Relaxed structures from a DFT study of the N-terminated rock-salt TaN(111) / MnP-type NiSi(010) junction

They can include metastable forms and reference structures, such as a clean host or a free molecule. Learned potentials proposed many of the starting structures, and made any amorphous part.

The stack (N40Ni42Si42Ta40), relaxed in r2SCAN under constraints:
164
Lattice="5.4775 0 0 0 15.4389 0 0 0 34" pbc="T T F"
Ta 3.526 0 6.5
Ta 0.788 1.544 6.5
Ta 3.526 3.088 6.5
Ta 0.788 4.632 6.5
Ta 3.526 6.176 6.5
Ta 0.788 7.719 6.5
Ta 3.526 9.263 6.5
Ta 0.788 10.807 6.5
Ta 3.526 12.351 6.5
Ta 0.788 13.895 6.5
N 1.716 0 7.76
N 4.455 1.544 7.76
N 1.716 3.088 7.76
N 4.455 4.632 7.76
N 1.716 6.176 7.76
N 4.455 7.719 7.76
N 1.716 9.263 7.76
N 4.455 10.807 7.76
N 1.716 12.351 7.76
N 4.455 13.895 7.76
Ta 5.384 0 9.019
Ta 2.645 1.544 9.019
Ta 5.384 3.088 9.019
Ta 2.645 4.632 9.019
Ta 5.384 6.176 9.019
Ta 2.645 7.719 9.019
Ta 5.384 9.263 9.019
Ta 2.645 10.807 9.019
Ta 5.384 12.351 9.019
Ta 2.645 13.895 9.019
N 0.939 4.759 10.227
N 0.945 7.636 10.232
N 0.953 1.361 10.302
N 3.417 3.163 10.275
N 3.531 6.225 10.28
N 3.356 9.251 10.264
N 0.967 10.897 10.33
N 3.503 12.348 10.292
N 0.781 13.875 10.318
N 3.531 15.396 10.271
Ta 4.49 1.63 11.324
Ta 4.59 4.637 11.443
Ta 4.597 7.871 11.412
Ta 4.515 10.719 11.373
Ta 1.486 3.089 11.474
Ta 1.565 9.226 11.634
Ta 4.42 13.875 11.65
Ta 1.811 15.223 11.744
Ta 1.685 6.182 11.755
Ta 1.779 12.501 11.791
N 2.73 4.642 12.628
N 5.329 0.134 12.688
N 2.641 1.562 12.654
N 5.26 6.197 12.743
N 2.77 7.79 12.668
N 5.309 3.111 12.756
N 2.64 10.772 12.788
N 5.329 12.168 12.778
N 5.267 9.318 12.922
N 1.979 13.883 13.462
Ta 3.546 3.118 13.938
Ta 0.896 7.596 13.971
Ta 3.515 12.477 14.023
Ta 3.52 15.332 13.997
Ta 0.673 1.535 14.108
Ta 3.419 6.248 14.065
Ta 3.465 9.127 14.187
Ta 0.673 10.803 14.343
N 1.749 3.098 14.807
N 4.407 1.599 14.966
N 4.551 13.916 15.007
N 1.685 9.226 15.088
N 4.254 4.649 15.234
N 1.722 6.143 15.233
N 1.727 0.336 15.253
N 4.559 7.71 15.256
N 4.364 10.78 15.326
N 1.778 12.108 15.279
Ta 0.984 13.95 15.465
Ta 0.785 4.466 15.681
Si 5.242 7.844 16.927
Si 3.933 4.733 17.028
Ni 1.942 8.954 17.036
Si 3.728 10.613 17.047
Ni 1.5 6.373 17.215
Ni 1.614 11.573 17.197
Ni 1.505 0.99 17.295
Si 3.661 0.232 17.585
Si 0.107 2.867 17.657
Si 0.015 13.226 17.703
Ni 2.117 3.803 17.792
Ni 2.177 14.029 17.795
Ni 4.608 6.379 18.554
Ni 4.224 8.965 18.648
Si 2.537 7.452 18.832
Si 0.977 9.862 18.805
Ni 4.893 11.454 18.912
Si 2.633 2.046 19.042
Si 0.756 4.927 19.031
Si 2.74 12.28 19.022
Ni 4.857 1.295 19.137
Si 0.861 15.111 19.15
Ni 4.158 3.81 19.193
Ni 4.185 14.09 19.268
Si 5.308 8.006 20.481
Ni 2.093 3.821 20.612
Si 3.607 5.567 20.562
Ni 2.076 8.875 20.61
Si 3.659 10.49 20.591
Ni 1.43 6.405 20.665
Ni 1.46 11.353 20.689
Si 0.017 13.046 20.724
Ni 2.127 13.982 20.69
Si 3.549 0.331 20.756
Ni 1.413 1.194 20.818
Si 5.454 2.91 20.763
Ni 4.165 3.897 22.326
Si 0.882 4.762 22.318
Ni 4.837 6.453 22.305
Si 2.676 7.298 22.342
Ni 4.178 8.974 22.299
Si 0.869 9.792 22.334
Ni 4.86 11.497 22.34
Si 2.692 12.375 22.341
Ni 4.174 14.088 22.299
Ni 4.858 1.262 22.386
Si 2.706 2.201 22.372
Si 0.86 14.956 22.355
Si 3.611 0.298 24.012
Ni 1.429 1.173 24.012
Si 5.409 2.871 24.012
Ni 2.114 3.746 24.012
Si 3.611 5.444 24.012
Ni 1.429 6.32 24.012
Si 5.409 8.017 24.012
Ni 2.114 8.893 24.012
Si 3.611 10.59 24.012
Ni 1.429 11.466 24.012
Si 5.409 13.163 24.012
Ni 2.114 14.039 24.012
Ni 4.853 1.256 25.694
Si 2.671 2.131 25.694
Ni 4.168 3.829 25.694
Si 0.873 4.704 25.694
Ni 4.853 6.402 25.694
Si 2.671 7.277 25.694
Ni 4.168 8.975 25.694
Si 0.873 9.851 25.694
Ni 4.853 11.548 25.694
Si 2.671 12.424 25.694
Ni 4.168 14.121 25.694
Si 0.873 14.997 25.694
Si 3.611 0.298 27.376
Ni 1.429 1.173 27.376
Si 5.409 2.871 27.376
Ni 2.114 3.746 27.376
Si 3.611 5.444 27.376
Ni 1.429 6.32 27.376
Si 5.409 8.017 27.376
Ni 2.114 8.893 27.376
Si 3.611 10.59 27.376
Ni 1.429 11.466 27.376
Si 5.409 13.163 27.376
Ni 2.114 14.039 27.376

The stack (N40Ni42Si42Ta40), relaxed in r2SCAN under constraints:
164
Lattice="5.4775 0 0 0 15.4389 0 0 0 34" pbc="T T F"
Ta 3.526 0 6.5
Ta 0.788 1.544 6.5
Ta 3.526 3.088 6.5
Ta 0.788 4.632 6.5
Ta 3.526 6.176 6.5
Ta 0.788 7.719 6.5
Ta 3.526 9.263 6.5
Ta 0.788 10.807 6.5
Ta 3.526 12.351 6.5
Ta 0.788 13.895 6.5
N 1.716 0 7.76
N 4.455 1.544 7.76
N 1.716 3.088 7.76
N 4.455 4.632 7.76
N 1.716 6.176 7.76
N 4.455 7.719 7.76
N 1.716 9.263 7.76
N 4.455 10.807 7.76
N 1.716 12.351 7.76
N 4.455 13.895 7.76
Ta 5.384 0 9.019
Ta 2.645 1.544 9.019
Ta 5.384 3.088 9.019
Ta 2.645 4.632 9.019
Ta 5.384 6.176 9.019
Ta 2.645 7.719 9.019
Ta 5.384 9.263 9.019
Ta 2.645 10.807 9.019
Ta 5.384 12.351 9.019
Ta 2.645 13.895 9.019
N 0.841 4.621 10.122
N 3.643 15.325 10.203
N 0.698 1.63 10.313
N 3.505 3.12 10.311
N 3.469 6.132 10.325
N 0.782 7.627 10.291
N 3.682 9.466 10.278
N 0.827 10.848 10.292
N 3.667 12.261 10.265
N 0.732 13.932 10.279
Ta 1.763 0.092 11.436
Ta 1.791 9.192 11.419
Ta 4.596 4.63 11.53
Ta 4.299 7.779 11.491
Ta 1.848 12.494 11.506
Ta 4.218 1.444 11.582
Ta 1.546 3.231 11.649
Ta 1.539 6.021 11.625
Ta 4.332 13.819 11.66
Ta 4.273 10.842 11.859
N 5.414 0.005 12.744
N 2.511 7.661 12.728
N 5.427 9.239 12.698
N 5.453 12.417 12.75
N 5.239 3.001 12.784
N 2.736 4.629 12.759
N 5.288 6.255 12.776
N 2.519 10.804 12.75
N 2.506 13.973 12.815
N 2.446 1.68 12.858
Ta 3.478 0.01 13.961
Ta 3.512 6.271 13.994
Ta 0.806 10.829 13.978
Ta 0.775 7.797 14.126
Ta 3.556 3.186 14.228
Ta 0.716 13.873 14.23
Ta 0.795 1.623 14.282
N 1.641 0.022 15.034
N 4.416 1.581 15.014
N 4.453 7.735 15.045
N 1.727 6.223 15.06
N 1.672 9.252 15.142
N 4.398 13.941 15.098
N 1.699 3.166 15.178
N 4.422 4.692 15.161
N 4.522 10.827 15.236
N 1.652 12.393 15.156
Ta 3.478 12.396 15.839
Ta 0.782 4.757 15.885
Ta 3.487 9.255 15.851
Si 4.132 8.115 18.123
Si 2.372 10.642 18.051
Si 2.225 5.518 18.159
Ni 0.824 8.902 18.24
Si 4.118 13.119 18.229
Si 2.163 0.296 18.327
Ni 0.093 1.177 18.313
Si 4.182 2.92 18.286
Ni 0.771 3.811 18.283
Ni 0.077 6.301 18.283
Ni 0.156 11.396 18.277
Ni 0.805 13.958 18.328
Ni 3.523 1.267 19.848
Si 1.35 2.191 19.839
Ni 2.84 3.885 19.835
Ni 3.495 6.477 19.778
Si 1.352 7.352 19.803
Si 5.039 9.851 19.815
Si 1.39 12.379 19.822
Si 4.997 14.992 19.797
Si 4.993 4.771 19.877
Ni 2.875 9.028 19.862
Ni 3.54 11.541 19.886
Ni 2.858 14.104 19.883
Si 2.27 0.312 21.5
Ni 0.102 1.194 21.517
Si 4.091 2.904 21.506
Ni 0.797 3.788 21.54
Si 2.293 5.503 21.494
Ni 0.103 6.361 21.498
Si 4.085 8.047 21.514
Ni 0.793 8.904 21.529
Si 2.282 10.603 21.535
Ni 0.117 11.461 21.529
Si 4.115 13.17 21.53
Ni 0.791 14.041 21.496
Ni 3.526 1.279 23.175
Si 1.355 2.153 23.186
Ni 2.85 3.862 23.192
Si 5.02 4.743 23.192
Ni 3.526 6.437 23.196
Si 1.345 7.298 23.192
Ni 2.845 8.998 23.202
Si 5.027 9.866 23.199
Ni 3.534 11.569 23.204
Si 1.351 12.443 23.192
Ni 2.846 14.144 23.183
Si 5.029 15.009 23.181
Si 2.288 0.318 24.868
Ni 0.106 1.194 24.868
Si 4.087 2.891 24.868
Ni 0.791 3.767 24.868
Si 2.288 5.465 24.868
Ni 0.106 6.34 24.868
Si 4.087 8.038 24.868
Ni 0.791 8.913 24.868
Si 2.288 10.611 24.868
Ni 0.106 11.486 24.868
Si 4.087 13.184 24.868
Ni 0.791 14.06 24.868
Ni 3.53 1.276 26.55
Si 1.348 2.152 26.55
Ni 2.845 3.849 26.55
Si 5.027 4.725 26.55
Ni 3.53 6.422 26.55
Si 1.348 7.298 26.55
Ni 2.845 8.996 26.55
Si 5.027 9.871 26.55
Ni 3.53 11.569 26.55
Si 1.348 12.444 26.55
Ni 2.845 14.142 26.55
Si 5.027 15.017 26.55
Si 2.288 0.318 28.232
Ni 0.106 1.194 28.232
Si 4.087 2.891 28.232
Ni 0.791 3.767 28.232
Si 2.288 5.465 28.232
Ni 0.106 6.34 28.232
Si 4.087 8.038 28.232
Ni 0.791 8.913 28.232
Si 2.288 10.611 28.232
Ni 0.106 11.486 28.232
Si 4.087 13.184 28.232
Ni 0.791 14.06 28.232

The stack (N40Ni42Si42Ta40), relaxed in r2SCAN under constraints:
164
Lattice="5.4775 0 0 0 15.4389 0 0 0 34" pbc="T T F"
Ta 3.526 0 6.5
Ta 0.788 1.544 6.5
Ta 3.526 3.088 6.5
Ta 0.788 4.632 6.5
Ta 3.526 6.176 6.5
Ta 0.788 7.719 6.5
Ta 3.526 9.263 6.5
Ta 0.788 10.807 6.5
Ta 3.526 12.351 6.5
Ta 0.788 13.895 6.5
N 1.716 0 7.76
N 4.455 1.544 7.76
N 1.716 3.088 7.76
N 4.455 4.632 7.76
N 1.716 6.176 7.76
N 4.455 7.719 7.76
N 1.716 9.263 7.76
N 4.455 10.807 7.76
N 1.716 12.351 7.76
N 4.455 13.895 7.76
Ta 5.384 0 9.019
Ta 2.645 1.544 9.019
Ta 5.384 3.088 9.019
Ta 2.645 4.632 9.019
Ta 5.384 6.176 9.019
Ta 2.645 7.719 9.019
Ta 5.384 9.263 9.019
Ta 2.645 10.807 9.019
Ta 5.384 12.351 9.019
Ta 2.645 13.895 9.019
N 3.492 3.113 10.234
N 0.855 4.618 10.222
N 0.785 10.765 10.153
N 3.662 12.359 10.197
N 0.891 13.777 10.173
N 0.909 1.647 10.269
N 3.469 6.08 10.273
N 0.925 7.791 10.266
N 3.528 9.391 10.291
N 3.417 15.393 10.254
Ta 4.436 1.502 11.413
Ta 4.467 7.731 11.386
Ta 4.627 14 11.49
Ta 1.508 15.376 11.469
Ta 4.594 4.466 11.594
Ta 1.818 3.268 11.708
Ta 1.435 6.163 11.667
Ta 4.48 10.825 11.736
Ta 1.805 9.129 11.764
N 5.442 9.326 12.498
N 2.661 10.834 12.614
N 5.387 12.365 12.603
N 2.574 1.487 12.654
N 5.398 3.01 12.698
N 2.702 4.706 12.724
N 2.674 7.636 12.718
N 2.749 14.061 12.657
N 5.287 0.062 12.811
N 5.255 6.168 12.761
Ta 1.765 12.451 13.187
Ta 0.777 1.623 13.929
Ta 3.555 6.175 13.898
Ta 3.518 15.386 14.221
N 1.712 0.063 15.047
N 4.441 1.558 15.019
N 4.433 7.707 15.116
N 1.648 3.056 15.197
N 1.681 6.118 15.168
N 1.848 12.497 15.187
N 4.469 14.019 15.224
N 4.356 4.602 15.291
N 1.763 9.265 15.252
N 4.577 10.889 15.504
Ta 0.751 7.676 15.896
Ta 3.497 2.951 15.951
Ta 0.733 4.597 15.974
Ta 3.607 9.259 16.006
Ta 0.802 14.072 16.04
Ta 0.994 10.874 16.148
Ta 3.773 12.462 16.44
Si 3.048 0.972 18.159
Si 4.79 8.385 18.203
Si 4.81 3.273 18.256
Ni 1.53 4.115 18.342
Si 2.904 5.843 18.347
Ni 0.796 6.644 18.261
Ni 1.482 9.148 18.272
Si 2.857 10.863 18.252
Ni 0.876 1.602 18.387
Ni 0.822 11.978 18.356
Si 4.946 13.762 18.355
Ni 1.633 14.578 18.369
Si 0.231 10.248 19.84
Ni 4.216 11.993 19.812
Si 0.268 5.144 19.939
Ni 4.214 6.827 19.907
Si 2.02 7.665 19.934
Ni 3.545 9.372 19.934
Si 2.115 12.921 19.947
Si 0.291 0.076 19.972
Ni 4.264 1.742 19.996
Si 2.093 2.556 19.981
Ni 3.59 4.264 19.975
Ni 3.61 14.642 19.952
Si 3.016 0.762 21.643
Ni 1.516 4.191 21.625
Si 3.002 5.901 21.623
Si 4.798 8.452 21.605
Ni 1.489 9.338 21.58
Si 3.023 11.036 21.556
Ni 0.825 11.896 21.561
Si 4.804 13.587 21.583
Ni 1.525 14.493 21.615
Ni 0.834 1.624 21.678
Si 4.828 3.324 21.65
Ni 0.808 6.756 21.651
Ni 4.259 1.703 23.32
Si 2.086 2.584 23.321
Ni 3.564 4.287 23.297
Si 0.26 5.151 23.302
Ni 4.244 6.86 23.301
Si 2.069 7.737 23.293
Ni 3.562 9.434 23.276
Si 0.27 10.3 23.274
Ni 4.242 11.991 23.277
Si 2.059 12.853 23.268
Ni 3.566 14.554 23.282
Si 0.263 15.428 23.297
Si 3.005 0.743 24.969
Ni 0.823 1.619 24.969
Si 4.804 3.316 24.969
Ni 1.508 4.192 24.969
Si 3.005 5.89 24.969
Ni 0.823 6.765 24.969
Si 4.804 8.463 24.969
Ni 1.508 9.338 24.969
Si 3.005 11.036 24.969
Ni 0.823 11.911 24.969
Si 4.804 13.609 24.969
Ni 1.508 14.485 24.969
Si 0.266 0.003 26.651
Ni 4.247 1.701 26.651
Si 2.065 2.577 26.651
Ni 3.562 4.274 26.651
Si 0.266 5.15 26.651
Ni 4.247 6.847 26.651
Si 2.065 7.723 26.651
Ni 3.562 9.421 26.651
Si 0.266 10.296 26.651
Ni 4.247 11.994 26.651
Si 2.065 12.869 26.651
Ni 3.562 14.567 26.651
Si 3.005 0.743 28.334
Ni 0.823 1.619 28.334
Si 4.804 3.316 28.334
Ni 1.508 4.192 28.334
Si 3.005 5.89 28.334
Ni 0.823 6.765 28.334
Si 4.804 8.463 28.334
Ni 1.508 9.338 28.334
Si 3.005 11.036 28.334
Ni 0.823 11.911 28.334
Si 4.804 13.609 28.334
Ni 1.508 14.485 28.334

The stack (N40Ni42Si42Ta40), relaxed in r2SCAN under constraints:
164
Lattice="5.4775 0 0 0 15.4389 0 0 0 34" pbc="T T F"
Ta 3.526 0 6.5
Ta 0.788 1.544 6.5
Ta 3.526 3.088 6.5
Ta 0.788 4.632 6.5
Ta 3.526 6.176 6.5
Ta 0.788 7.719 6.5
Ta 3.526 9.263 6.5
Ta 0.788 10.807 6.5
Ta 3.526 12.351 6.5
Ta 0.788 13.895 6.5
N 1.716 0 7.76
N 4.455 1.544 7.76
N 1.716 3.088 7.76
N 4.455 4.632 7.76
N 1.716 6.176 7.76
N 4.455 7.719 7.76
N 1.716 9.263 7.76
N 4.455 10.807 7.76
N 1.716 12.351 7.76
N 4.455 13.895 7.76
Ta 5.384 0 9.019
Ta 2.645 1.544 9.019
Ta 5.384 3.088 9.019
Ta 2.645 4.632 9.019
Ta 5.384 6.176 9.019
Ta 2.645 7.719 9.019
Ta 5.384 9.263 9.019
Ta 2.645 10.807 9.019
Ta 5.384 12.351 9.019
Ta 2.645 13.895 9.019
N 0.591 1.545 10.276
N 3.723 3.136 10.287
N 0.786 4.723 10.281
N 3.534 6.149 10.272
N 0.794 7.601 10.293
N 3.696 9.028 10.282
N 0.863 11 10.287
N 3.541 12.475 10.281
N 0.805 13.84 10.26
N 3.69 15.412 10.283
Ta 1.789 0.156 11.424
Ta 1.799 3.007 11.351
Ta 1.796 9.351 11.368
Ta 4.387 10.743 11.453
Ta 4.483 4.594 11.81
Ta 4.533 1.548 11.891
Ta 1.747 6.19 11.856
Ta 4.485 7.815 11.867
Ta 1.66 12.354 11.918
Ta 4.408 13.903 11.85
N 2.71 1.55 12.544
N 2.681 4.636 12.539
N 5.444 9.311 12.498
N 2.668 10.847 12.531
N 2.614 13.941 12.55
N 5.447 3.12 12.581
N 5.401 6.174 12.601
N 2.65 7.732 12.566
N 5.319 12.339 12.573
N 5.44 15.401 12.553
N 1.579 9.283 15.329
N 4.361 10.914 15.313
N 1.666 12.413 15.288
N 4.424 1.564 15.379
N 4.451 7.659 15.433
N 4.348 13.957 15.388
N 1.727 15.434 15.439
N 1.683 3.171 15.638
N 1.745 6.291 15.585
N 4.548 4.763 15.696
Ta 3.454 9.267 15.847
Ta 0.697 10.886 16.107
Ta 0.67 13.906 16.141
Ta 0.741 1.528 16.202
Ta 3.566 3.161 16.199
Ta 3.429 12.387 16.229
Ta 3.502 0.066 16.344
Ta 0.725 7.803 16.36
Ta 0.896 4.768 16.53
Ta 3.532 6.25 16.609
Ni 5.103 12.35 18.33
Si 3.491 8.67 18.37
Ni 0.155 9.615 18.364
Si 1.765 11.36 18.409
Ni 0.085 14.984 18.385
Si 1.871 1.047 18.496
Ni 5.02 2.051 18.468
Si 3.451 13.983 18.476
Ni 5.042 7.005 18.618
Si 3.471 3.748 18.672
Si 1.705 6.182 18.683
Ni 0.149 4.52 18.89
Si 4.507 10.676 20.02
Si 0.753 13.285 20.026
Si 0.781 8.156 20.128
Ni 2.313 9.814 20.081
Ni 2.982 12.361 20.097
Si 4.462 0.397 20.161
Ni 2.948 2.067 20.248
Si 0.767 2.837 20.235
Ni 2.25 14.94 20.222
Si 4.326 5.542 20.332
Ni 2.956 7.283 20.252
Ni 2.212 4.611 20.355
Si 3.507 8.917 21.847
Ni 0.217 9.746 21.815
Si 1.747 11.414 21.8
Ni 5.038 12.271 21.781
Si 3.515 13.95 21.845
Si 1.689 1.079 21.905
Ni 4.995 1.94 21.93
Si 3.527 3.655 21.949
Ni 0.195 4.551 21.887
Si 1.669 6.302 21.905
Ni 5 7.203 21.862
Ni 0.198 14.814 21.863
Si 4.441 5.548 23.541
Ni 2.945 7.251 23.55
Si 0.763 8.14 23.54
Ni 2.276 9.823 23.543
Si 4.47 10.69 23.522
Ni 2.946 12.365 23.53
Si 0.755 13.213 23.522
Ni 2.261 14.91 23.541
Si 4.439 0.332 23.553
Ni 2.948 2.049 23.57
Si 0.777 2.947 23.56
Ni 2.254 4.654 23.562
Si 1.706 1.115 25.225
Ni 5.002 1.99 25.225
Si 3.505 3.688 25.225
Ni 0.209 4.564 25.225
Si 1.706 6.261 25.225
Ni 5.002 7.137 25.225
Si 3.505 8.834 25.225
Ni 0.209 9.71 25.225
Si 1.706 11.408 25.225
Ni 5.002 12.283 25.225
Si 3.505 13.981 25.225
Ni 0.209 14.856 25.225
Si 4.445 0.375 26.907
Ni 2.948 2.073 26.907
Si 0.766 2.948 26.907
Ni 2.263 4.646 26.907
Si 4.445 5.521 26.907
Ni 2.948 7.219 26.907
Si 0.766 8.095 26.907
Ni 2.263 9.792 26.907
Si 4.445 10.668 26.907
Ni 2.948 12.365 26.907
Si 0.766 13.241 26.907
Ni 2.263 14.938 26.907
Si 1.706 1.115 28.589
Ni 5.002 1.99 28.589
Si 3.505 3.688 28.589
Ni 0.209 4.564 28.589
Si 1.706 6.261 28.589
Ni 5.002 7.137 28.589
Si 3.505 8.834 28.589
Ni 0.209 9.71 28.589
Si 1.706 11.408 28.589
Ni 5.002 12.283 28.589
Si 3.505 13.981 28.589
Ni 0.209 14.856 28.589

The stack (N40Ni41Si41Ta40), relaxed in r2SCAN under constraints:
162
Lattice="5.4775 0 0 0 15.4389 0 0 0 34" pbc="T T F"
Ta 3.526 0 6.5
Ta 0.788 1.544 6.5
Ta 3.526 3.088 6.5
Ta 0.788 4.632 6.5
Ta 3.526 6.176 6.5
Ta 0.788 7.719 6.5
Ta 3.526 9.263 6.5
Ta 0.788 10.807 6.5
Ta 3.526 12.351 6.5
Ta 0.788 13.895 6.5
N 1.716 0 7.76
N 4.455 1.544 7.76
N 1.716 3.088 7.76
N 4.455 4.632 7.76
N 1.716 6.176 7.76
N 4.455 7.719 7.76
N 1.716 9.263 7.76
N 4.455 10.807 7.76
N 1.716 12.351 7.76
N 4.455 13.895 7.76
Ta 5.384 0 9.019
Ta 2.645 1.544 9.019
Ta 5.384 3.088 9.019
Ta 2.645 4.632 9.019
Ta 5.384 6.176 9.019
Ta 2.645 7.719 9.019
Ta 5.384 9.263 9.019
Ta 2.645 10.807 9.019
Ta 5.384 12.351 9.019
Ta 2.645 13.895 9.019
N 3.606 6.27 10.217
N 0.696 10.825 10.237
N 3.639 12.445 10.191
N 0.781 1.517 10.304
N 3.661 2.962 10.293
N 0.723 4.639 10.278
N 0.823 7.656 10.302
N 3.665 9.134 10.261
N 0.8 13.942 10.309
N 3.626 15.434 10.29
Ta 1.796 9.385 11.4
Ta 1.81 12.251 11.418
Ta 1.793 3.147 11.509
Ta 4.307 4.634 11.531
Ta 4.323 10.828 11.454
Ta 1.847 5.998 11.584
Ta 1.867 0.156 11.677
Ta 4.527 7.647 11.712
Ta 4.412 13.833 11.703
Ta 4.514 1.489 11.789
N 2.543 7.733 12.613
N 5.4 9.418 12.724
N 5.372 3.143 12.833
N 5.474 5.911 12.796
N 2.602 10.806 12.817
N 5.469 12.254 12.753
N 2.454 13.898 12.766
N 0.065 15.356 12.788
N 2.588 1.605 12.892
N 2.649 4.506 13.004
Ta 0.776 7.675 13.866
Ta 3.575 12.427 13.93
Ta 3.605 6.292 13.967
Ta 3.519 9.138 13.979
Ta 3.656 15.38 13.984
Ta 3.597 2.912 14.107
Ta 0.687 10.792 14.296
Ta 0.938 14.086 14.267
Ta 0.779 4.568 14.411
N 1.73 9.232 14.928
N 1.731 6.222 14.968
N 1.738 12.315 14.96
N 1.878 0.108 15.178
N 4.607 7.839 15.184
N 4.308 10.799 15.167
N 4.583 13.748 15.203
N 1.741 3.015 15.259
N 4.427 4.723 15.269
N 4.387 1.41 15.513
Ta 0.878 1.507 16.232
Si 3.75 5.236 16.84
Si 5.29 8.018 16.82
Si 3.563 10.791 16.81
Ni 1.428 11.856 16.826
Ni 1.498 6.368 16.881
Ni 1.921 9.121 16.855
Si 5.239 13.523 16.861
Ni 1.91 14.49 16.911
Si 3.58 0.777 17.023
Ni 1.945 3.904 16.972
Ni 4.733 6.56 18.426
Si 2.574 7.54 18.427
Ni 4.072 9.213 18.396
Si 0.742 10.174 18.388
Ni 4.769 11.883 18.42
Si 2.476 2.386 18.487
Si 0.723 4.849 18.518
Si 2.591 12.767 18.45
Ni 4.024 14.485 18.497
Si 0.716 15.388 18.539
Ni 4.737 1.596 18.74
Ni 4.01 4.066 18.708
Ni 1.32 6.598 20.143
Si 5.287 8.286 20.109
Ni 1.991 9.186 20.109
Si 3.517 10.873 20.099
Ni 1.331 11.756 20.136
Si 3.444 0.569 20.249
Si 3.487 5.752 20.191
Si 5.282 13.451 20.151
Ni 1.979 14.309 20.184
Ni 1.326 1.452 20.254
Si 5.34 3.184 20.271
Ni 1.989 4.037 20.295
Si 2.542 7.589 21.825
Ni 4.065 9.275 21.82
Si 0.77 10.135 21.815
Ni 4.732 11.827 21.832
Si 2.551 12.688 21.839
Ni 4.747 1.532 21.862
Si 2.583 2.42 21.895
Ni 4.049 4.142 21.879
Si 0.736 5.035 21.882
Ni 4.728 6.728 21.858
Ni 4.042 14.386 21.862
Si 0.743 15.253 21.869
Si 3.495 0.586 23.53
Ni 1.313 1.462 23.53
Si 5.294 3.159 23.53
Ni 1.998 4.035 23.53
Si 3.495 5.733 23.53
Ni 1.313 6.608 23.53
Si 5.294 8.306 23.53
Ni 1.998 9.181 23.53
Si 3.495 10.879 23.53
Ni 1.313 11.754 23.53
Si 5.294 13.452 23.53
Ni 1.998 14.328 23.53
Ni 4.737 1.544 25.213
Si 2.555 2.42 25.213
Ni 4.052 4.117 25.213
Si 0.757 4.993 25.213
Ni 4.737 6.69 25.213
Si 2.555 7.566 25.213
Ni 4.052 9.264 25.213
Si 0.757 10.139 25.213
Ni 4.737 11.837 25.213
Si 2.555 12.712 25.213
Ni 4.052 14.41 25.213
Si 0.757 15.285 25.213
Si 3.495 0.586 26.895
Ni 1.313 1.462 26.895
Si 5.294 3.159 26.895
Ni 1.998 4.035 26.895
Si 3.495 5.733 26.895
Ni 1.313 6.608 26.895
Si 5.294 8.306 26.895
Ni 1.998 9.181 26.895
Si 3.495 10.879 26.895
Ni 1.313 11.754 26.895
Si 5.294 13.452 26.895
Ni 1.998 14.328 26.895
